DFT results

Task: estimate the r2SCAN result for the Pb_Zn defect in B4 ZnO (neutral charge state).
Answer: on-site spring constant k_min of lead in the most compliant direction 11.6 eV/Å², Pb self-force constant in the principal direction of intermediate stiffness 12.0 eV/Å² and largest eigenvalue of the on-site force-constant matrix of Pb 12.0 eV/Å²